| compound | symmetry | system | theory | remark | result |
|---|---|---|---|---|---|
| YInCu2Sn2S6 | C2 | - | SOGGA11 | doubtful: it includes the strain energy of another functional's geometry | energy of formation -0.7 eV/atom |
| Mg3In2Sn3 | P-1 | Bi substituting for Sn (next to 4 In, 6 Mg and 2 Sn), 1 in 12 | PBEsol | - | lattice constant a 4.270 Å; lattice constant b 4.566 Å; lattice constant c 10.30 Å; mean distance from the doped site to its 12 nearest neighbours 3.289 Å; change in volume per atom 0.734 % |
| Mn2Fe9Co | No. 187 | - | SevenNet-l3i5 (machine-learned potential) | not the ground state | shear modulus (Hill average) 120.6 GPa; Young's modulus (Hill average) 318.7 GPa; elastic constant C11 423.8 GPa; elastic constant C12 248.2 GPa; elastic constant C13 166.0 GPa; elastic constant C33 688.8 GPa |
| SrV3O8 (100) surface | No. 12 | 12.9 Å film | r2SCAN+rVV10 | - | ionization energy 5.3 eV |
| InSbO3 | R-3 | sheet, 1 layer | MS0 | - | electron affinity 2.1 eV |
| Sc6Ru5Fe | C2/m | Ni substituting for Ru (site 1 of 3), 1 in 10 | r2SCAN | - | density of states within about 0.4 eV of the Fermi level 0.582 states/eV per atom; spin polarisation near the Fermi level -16.39 %; largest spin moment on one atom 2.800 μB |
| MgScPtAu (110) surface | No. 216 | 11.5 Å film | r2SCAN+SOC | - | surface energy 1.2 J/m2 |
| InGa2Al3Sb4P2 | No. 1 | - | HSE06 | doubtful: it includes the strain energy of another functional's geometry | energy of mixing from InGa2Al3Sb6 and InGa2Al3P6 in the R3 structure 45.07 meV/atom |
| SrAs2S4 | No. 1 | neutral copper interstitial defect, 35-atom cell | PBEsol | doubtful: this method may have relaxed the cell to another structure than the given one | computed widest gap near the Fermi level 0.925 eV |
| Ba3ScHf2O9 | No. 164 | neutral vacant barium site (site 1 of 2), 30-atom cell | SCAN+rVV10 | - | density of states within about 0.4 eV of the Fermi level 0.767 states/eV per atom |
| Sr3Al2Hf3O12 | R3 | neutral O vacancy (site 3 of 4), 40-atom cell | r2SCAN | - | mean outward shift of the defect site's first shell of neighbours -0.031 Å; largest shift of a host atom 0.114 Å |
| BaHfP2 (11-20) surface | No. 166 | 3.9 Å film | r2SCAN | - | computed smallest direct gap 1.378 eV |
| Zn4HfSnO8 | No. 10 | neutral vacant oxygen site (next to 2 Hf and 2 Zn), 28-atom cell | r2SCAN | - | computed widest gap near the Fermi level 1.841 eV; computed gap between filled and empty levels 1.841 eV |
| V6WMn | No. 123 | - | HSE06 | - | density of states within about 0.4 eV of the Fermi level 0.935 states/eV per atom |
| YScN2 | I41/amd | (001) surface, 9.3 Å film | rev-vdW-DF2 | - | electron affinity 3.3 eV |
| Fe3Pt4Ni2 (100) surface | No. 12 | 3.9 Å film | EAM (force field) | - | surface energy 2.7 J/m2 |
| ordered Hf0.8Ti0.2Zn | No. 123 | - | HSE06 | - | volume 17 Å³/atom |
| Si2C | No. 119 | - | MACE-MPA-0 (machine-learned potential) | doubtful: it relaxed to a cell whose proportions differ from the given one's by over 8% | volume 13 Å³/atom |
| α-LaB3O6 | - | selenium substituting for oxygen (site 1 of 3), 1 in 36 | r2SCAN+D4 | doubtful: the cell isn't fully relaxed | substitution energy 5.9 eV |
| Hg3Te2Cl2 | No. 199 | iodine substituting for tellurium, 1 in 8 | LDA | doubtful: it includes the strain energy of another functional's geometry | substitution energy 0.3 eV |
| CePtSi (100) surface | No. 109 | 10.2 Å film | PBEsol | - | density of states within about 0.2 eV of the Fermi level 2.412 states/eV per atom |
| YScTa2Ir4P4 | Pm | - | HSE06 | - | mean distance from P to its 4 nearest neighbours 2.588 Å |
| YSc2ZrSb2 (100) surface | No. 107 | 6.2 Å film | SCAN+rVV10 | - | work function 3.4 eV |
| Sc2SiSe (001) surface | No. 63 | 3.7 Å film | r2SCAN | - | mean distance to the nearest neighbour 2.589 Å; distance between the film's outermost nuclei 2.593 Å; shortest distance between two atoms 2.446 Å |
| Ti4As3 | No. 220 | neutral vacant arsenic site, 28-atom cell | r2SCAN | - | density of states within about 0.4 eV of the Fermi level 0.698 states/eV per atom |
| InGaSTe | No. 160 | sheet, 2 layers | r2SCAN+D3(BJ)-ATM+SOC | - | hole mass (harmonic mean over directions) 0.186 m_e |
| Ta3W3SiGe2 | No. 174 | - | PBEsol | - | volume 16 Å³/atom |
| Ag11CuSn3Sb | No. 25 | neutral vacant tin site (next to 12 Ag), 32-atom cell, from the pure elements | r2SCAN | - | defect formation energy 1.0 eV |
| RbHS | No. 11 | - | HSE06 | - | computed widest gap near the Fermi level 4.341 eV; computed gap between filled and empty levels 4.341 eV |
| InAuAs2 | No. 12 | - | PBEsol | - | density of states within about 0.2 eV of the Fermi level 0.233 states/eV per atom; mean Fermi velocity 9.262 10⁵ m/s; shear modulus (Hill average) 30.60 GPa; Young's modulus (Hill average) 79.41 GPa; Poisson's ratio (Hill average) 0.298; longitudinal speed of sound in a polycrystal 3.458 km/s |
| PbZrO3 | No. 55 | - | r2SCANh | - | computed widest gap near the Fermi level 3.963 eV; computed gap between filled and empty levels 3.963 eV |
| Co2NiCu3Al6 | No. 8 | palladium substituting for copper (site 2 of 3), 1 in 9 | AM05 | doubtful: it includes the strain energy of another functional's geometry | substitution energy -1.1 eV |